Simulation summary

Task: estimate the DFT-r2SCAN result for orthorhombic Hf₂NbAl (Cmcm).
Answer: a 6.356 Å, unit-cell edge length b 9.934 Å and length of lattice vector c 4.889 Å

Q: What does DFT-r2SCAN give for gallium at the tin position (site 2 of 3) in monoclinic Sn₃Si₁₃ (Pm) (on 1 of 6 sublattice sites)?
A: The a is 6.914 Å, the unit-cell edge length b is 3.916 Å, the length of lattice vector c is 13.11 Å, the mean distance between the dopant and its 4 nearest neighbours is 2.430 Å and the per-atom volume change ΔV/V_0 is -1.694 %.

Task: estimate the DFT-PBEsol result for CuSn2S4 (I41/amd).
Answer: a 7.444 Å and length of lattice vector c 10.52 Å

Task: estimate the DFT-r2SCAN result for AlB2N3 (P-4m2).
Answer: a 2.710 Å and length of lattice vector c 11.87 Å

Task: estimate the DFT-r2SCAN result for monoclinic Nb₄MoSi₃ (C2/c).
Answer: a 11.16 Å, unit-cell edge length b 9.968 Å and length of lattice vector c 5.025 Å

Q: What does DFT-r2SCAN give for chlorine at the sulfur position (site 1 of 4) in triclinic Cd₅ZnS₄Se₂ (P1) (on 1 of 8 sublattice sites)?
A: The a is 4.174 Å, the unit-cell edge length b is 6.872 Å, the length of lattice vector c is 11.10 Å, the mean distance between the dopant and its 4 nearest neighbours is 2.755 Å and the per-atom volume change ΔV/V_0 is 2.533 %.

Task: estimate the DFT-r2SCAN result for zirconium at the hafnium position in tetragonal Hf₄GeSi (P4/mcc) (on 1 of 16 sublattice sites).
Answer: a 6.584 Å, length of lattice vector c 5.236 Å, mean distance between the dopant and its 15 nearest neighbours 3.192 Å and per-atom volume change ΔV/V_0 0.290 %

Task: estimate the DFT-r2SCAN result for tetragonal NbPd₂Al (P4/mmm).
Answer: a 2.877 Å and length of lattice vector c 7.294 Å

Task: estimate the DFT-HSE06 result for cobalt at the gallium position (site 1 of 2) in hexagonal digallium trisulfide (on 1 of 12 sublattice sites).
Answer: a 6.509 Å, length of lattice vector c 18.11 Å, mean distance between the dopant and its 4 nearest neighbours 2.334 Å and per-atom volume change ΔV/V_0 -0.582 %

Q: What does DFT-r2SCAN give for Bi substituting for Sn in MnCo2Sn (Fm-3m) (1 in 8)?
A: The a is 5.970 Å, the mean distance between the dopant and its 8 nearest neighbours is 2.608 Å and the per-atom volume change ΔV/V_0 is 0.958 %.

Task: estimate the DFT-r2SCAN result for scandium at the titanium position in D019 Ti₃In (on 1 of 18 sublattice sites).
Answer: a 5.926 Å, length of lattice vector c 4.794 Å, mean distance between the dopant and its 12 nearest neighbours 2.992 Å and per-atom volume change ΔV/V_0 1.435 %

Q: What does DFT-r2SCAN give for tantalum at the zirconium position in monoclinic MgZrAu₆ (C2/m) (on 1 of 4 sublattice sites)?
A: The a is 9.100 Å, the unit-cell edge length b is 4.205 Å, the length of lattice vector c is 8.309 Å, the mean distance between the dopant and its 12 nearest neighbours is 2.891 Å and the per-atom volume change ΔV/V_0 is -0.755 %.

Q: What does DFT-r2SCAN give for Be substituting for Ga in alpha-Ga2O3 (R-3c) (1 in 16)?
A: The a is 4.958 Å, the length of lattice vector c is 13.53 Å, the mean distance between the dopant and its 6 nearest neighbours is 2.197 Å and the per-atom volume change ΔV/V_0 is -0.414 %.

Task: estimate the DFT-r2SCAN result for Ta substituting for Te in Ag2TeSe4 (Pbam) (1 in 4).
Answer: a 6.144 Å, unit-cell edge length b 14.34 Å, length of lattice vector c 3.900 Å, mean distance between the dopant and its 6 nearest neighbours 2.581 Å and per-atom volume change ΔV/V_0 -2.315 %

Q: What does DFT-r2SCAN give for orthorhombic Sc₅Ni₂Sn (Fmmm)?
A: The a is 10.17 Å, the unit-cell edge length b is 10.17 Å and the length of lattice vector c is 12.39 Å.

Task: estimate the DFT-r2SCAN result for tantalum at the scandium position in hexagonal ScPt₂Zn₃ (P6/mmm) (on 1 of 6 sublattice sites).
Answer: a 5.059 Å, length of lattice vector c 4.288 Å, mean distance between the dopant and its 6 nearest neighbours 2.886 Å and per-atom volume change ΔV/V_0 -1.628 %

Task: estimate the DFT-r2SCAN result for Sn substituting for V (4-fold site) in K3V5O14 (P31m) (1 in 10).
Answer: a 8.670 Å, length of lattice vector c 5.224 Å, mean distance between the dopant and its 4 nearest neighbours 1.950 Å and per-atom volume change ΔV/V_0 3.777 %

Q: What does DFT-r2SCAN give for NiCu7 (P2/m)?
A: The a is 4.344 Å, the unit-cell edge length b is 2.528 Å and the length of lattice vector c is 8.351 Å.

Task: estimate the DFT-r2SCAN result for monoclinic Li₂NiCuO₄ (P2/m).
Answer: a 4.981 Å, unit-cell edge length b 2.760 Å and length of lattice vector c 5.047 Å

Q: What does DFT-r2SCAN give for antimony at the germanium position in rhombohedral Li₂PbGeCl₆ (R3) (on 1 of 4 sublattice sites)?
A: The a is 6.880 Å, the length of lattice vector c is 18.24 Å, the mean distance between the dopant and its 3 nearest neighbours is 2.671 Å and the per-atom volume change ΔV/V_0 is 0.307 %.

Q: What does DFT-r2SCAN give for manganese at the copper position (next to 6 Cu, 3 Mg and 3 Sr) in trigonal SrMg₃Cu₈ (P3m1) (on 1 of 24 sublattice sites)?
A: The a is 5.044 Å, the length of lattice vector c is 8.424 Å, the mean distance between the dopant and its 12 nearest neighbours is 2.840 Å and the per-atom volume change ΔV/V_0 is 1.013 %.

Q: What does DFT-r2SCAN give for hydrogen at the oxygen position in hexagonal Fr₃OI (P6₃/mmc) (on 1 of 6 sublattice sites)?
A: The a is 8.431 Å, the length of lattice vector c is 7.399 Å, the mean distance between the dopant and its 6 nearest neighbours is 3.150 Å and the per-atom volume change ΔV/V_0 is 4.311 %.

Q: What does DFT-r2SCAN give for iron at the cobalt position (next to 12 Co) in cubic Co₇Pt (Fm3̄m) (on 1 of 28 sublattice sites)?
A: The a is 7.188 Å, the mean distance between the dopant and its 12 nearest neighbours is 2.558 Å and the per-atom volume change ΔV/V_0 is 0.299 %.

Q: What does DFT-r2SCAN give for rhombohedral CoCuO₃ (R3̄)?
A: The a is 4.832 Å and the length of lattice vector c is 13.28 Å.

Q: What does r2SCAN+D3(BJ) give for Zn substituting for In (next to 1 In and 3 S) in In2Ga2SSe3 (P3m1) (1 in 8)?
A: The a is 3.845 Å, the length of lattice vector c is 16.06 Å, the mean distance between the dopant and its 4 nearest neighbours is 2.422 Å and the per-atom volume change ΔV/V_0 is -2.484 %.

Q: What does DFT-r2SCAN give for Bi substituting for Sn in MgCu2SnSe4 (I-4) (1 in 4)?
A: The a is 5.783 Å, the length of lattice vector c is 11.63 Å, the mean distance between the dopant and its 4 nearest neighbours is 2.765 Å and the per-atom volume change ΔV/V_0 is 1.317 %.

Task: estimate the DFT-r2SCAN result for La4AuBr5 (C2/m).
Answer: a 19.08 Å, unit-cell edge length b 4.255 Å and length of lattice vector c 8.938 Å

Q: What does DFT-r2SCAN give for nitrogen at the oxygen position (4-fold site) in monoclinic La₂ScPdO₆ (C2/m) (on 1 of 18 sublattice sites)?
A: The a is 9.887 Å, the unit-cell edge length b is 5.613 Å, the length of lattice vector c is 5.692 Å, the mean distance between the dopant and its 2 nearest neighbours is 2.022 Å and the per-atom volume change ΔV/V_0 is -1.388 %.

Q: What does DFT-r2SCAN give for molybdenum at the vanadium position in rutile vanadium(IV) oxide (on 1 of 8 sublattice sites)?
A: The a is 4.573 Å, the length of lattice vector c is 2.869 Å, the mean distance between the dopant and its 6 nearest neighbours is 1.926 Å and the per-atom volume change ΔV/V_0 is 2.841 %.

Task: estimate the DFT-r2SCAN result for rhombohedral Y₂Ir₃Ga (R3̄m).
Answer: a 5.548 Å and length of lattice vector c 12.05 Å

Task: estimate the DFT-r2SCAN result for Ge substituting for Sn (next to 4 Sn) in SiSn (I-4m2) (10% Ge).
Answer: a 4.208 Å, length of lattice vector c 29.93 Å, mean distance between the dopant and its 4 nearest neighbours 2.622 Å and per-atom volume change ΔV/V_0 -2.094 %

Task: estimate the DFT-r2SCAN result for chlorine at the selenium position in a sheet of PtSSe (on 1 of 12 sublattice sites).
Answer: a 3.617 Å, vertical distance between the top and bottom atoms 2.668 Å, mean distance between the dopant and its 3 nearest neighbours 2.562 Å and relative change in area per atom -0.161 %